{"formula": "Ba6SSe3Te2", "sg": "C2/m", "case": "T = 600 K", "xc": "r²SCAN+rVV10", "frequency at which the normalised accumulated lattice thermal conductivity reaches 50% [cm-1]": 36, "frequency at which the normalised accumulated lattice thermal conductivity reaches 90% [cm-1]": 77}
{"formula": "BiInS2", "sg": "R-3m", "xc": "r²SCAN + spin-orbit coupling", "remark": "The undoped crystal's own electrons and holes change the coefficient by 10 μV/K or more up to 10²¹ per cm³ at 300 K, up to 10²¹ at 600 K and up to 10²¹ at 900 K, and the second set's often at heavier doping and lower temperature too. Those values, of which some even have their sign reversed, hang on the overlap, and on giving electrons and holes the same relaxation time. r2SCAN can close a real gap. HSE06 gives these bands no gap", "undoped electrical conductivity over relaxation time along the a axis at 300 K [×10¹⁸ per Ω m s]": 450, "undoped electrical conductivity over relaxation time along the a axis at 600 K [×10¹⁸ per Ω m s]": 440, "undoped electrical conductivity over relaxation time along the a axis at 900 K [×10¹⁸ per Ω m s]": 440, "undoped electrical conductivity over relaxation time along the c axis at 300 K [×10¹⁸ per Ω m s]": 6.7, "undoped electrical conductivity over relaxation time along the c axis at 600 K [×10¹⁸ per Ω m s]": 7.1, "undoped electrical conductivity over relaxation time along the c axis at 900 K [×10¹⁸ per Ω m s]": 8.1}
{"formula": "Y3BiO3", "sg": "C2/m", "xc": "r²SCAN + spin-orbit coupling", "remark": "The undoped crystal's own electrons and holes change the coefficient by 10 μV/K or more up to 10¹⁹ per cm³ at 600 K and up to 10¹⁹ at 900 K, and the second set's often at heavier doping and lower temperature too. Those values hang on the gap, and on giving electrons and holes the same relaxation time. r2SCAN usually makes a gap too narrow. HSE06 gives these bands a gap of 0.70 eV", "intrinsic Seebeck coefficient along the direction of highest electrical conductivity at 300 K [μV K⁻¹]": 790, "intrinsic Seebeck coefficient along the direction of highest electrical conductivity at 600 K [μV K⁻¹]": 450, "intrinsic Seebeck coefficient along the direction of highest electrical conductivity at 900 K [μV K⁻¹]": 334, "300 K undoped thermopower along the axis of second-highest σ [μV K⁻¹]": -625, "600 K undoped thermopower along the axis of second-highest σ [μV K⁻¹]": -358, "900 K undoped thermopower along the axis of second-highest σ [μV K⁻¹]": -281}
{"formula": "Hf6NiSb2", "sg": "P-62m", "xc": "PBEsol + spin-orbit coupling", "plasma energy ħω_p [eV]": 3.2, "root-mean-square Fermi velocity [×10⁶ m/s]": 0.36, "Fermi-level density of states g(EF) summed over spin [per eV per atom]": 0.60, "EPC constant λ": 0.33, "electron-phonon coupling parameter for transport": 0.41, "phonon energy at 50% of the integrated transport EPC strength λtr [meV]": 12}